DFT results

## TeSeO4 in Pmc2_1
HSE06+D3(BJ) results
remark: doubtful: the cell and its end members may not have kept one structure
enthalpy of mixing ΔH_mix from the Pmc21 end members SeO2 and TeO2: -6.074 meV per atom